crystal  symmetry  system  functional  remark  ΔE_f [eV]
GaTlSSe  P3m1  neutral S vacancy defect (VS) (next to 3 Tl), relative to the pure elements, supercell of 32 atoms  PBE+D3(BJ)  -  1.2
AlGa2In2As5  Cm  neutral interstitial As (As_i), relative to the pure elements, supercell of 30 atoms  PBE  doubtful  2.8
La2SSe2  P-6m2  neutral Se vacancy, 35-atom cell, from the pure elements  PBE  -  2.2
Al6As5Sb  P3m1  neutral Al vacancy defect (VAl) (site 4 of 6), relative to the pure elements, supercell of 36 atoms  PET-OMat-S (machine-learned potential)  -  3.2
VNb4Ta3N8  Cm  neutral Nb vacancy defect (Va_Nb) (site 3 of 4), relative to the pure elements, supercell of 32 atoms  r²SCAN  -  3.7
vanadium diselenide (VSe2)  P-3m1  neutral interstitial Cu atom (Cu_i), 24-atom cell, Se-rich growth conditions  LDA  doubtful: it includes the strain energy of another functional's geometry  0.7
maldonite (BiAu2)  -  neutral Au vacancy defect (VAu), 24-atom cell, Au-rich growth conditions  MS2  doubtful: it includes the strain energy of another functional's geometry  1.1
CuCaF4  I4/mcm  neutral interstitial H atom (H_i), relative to the pure elements, supercell of 24 atoms  PBE  -  0.0
Ti2ZrBa3O9  Amm2  neutral Zr-on-Ti antisite defect (ZrTi), relative to the pure elements, supercell of 30 atoms  PBEsol  -  -0.7
YSc3B8  P6/mmm  neutral C interstitial, 24-atom cell, from the pure elements  PBEsol  -  2.6
Sn2S2TeSe  P3m1  neutral Sn-on-Te antisite defect (SnTe) (site 2 of 2), relative to the pure elements, supercell of 36 atoms  PET-OMat-S (machine-learned potential)  doubtful: it includes the strain energy of another functional's geometry  -0.3
ZnNaAs  P4/nmm  neutral interstitial Zn (Zn_i), relative to the pure elements, supercell of 24 atoms  revPBE+D3(BJ)  doubtful: it includes the strain energy of another functional's geometry  1.9